compound, space group, case, theory, remark, IP [eV]
shcherbinaite (vanadium pentoxide), -, "(010) slab, 11.5 Å slab", PBE+U, -, 6.34
W₂Te₃S, Cm, "sheet, 2L", rev-vdW-DF2, doubtful, 4.98
HfSSe, P3m1, "sheet, 1-layer", PBE+D3(BJ), -, 5.73
In₂PAs(11-20) surface, P3m1, 10.7 Å slab, HSE03, -, 5.42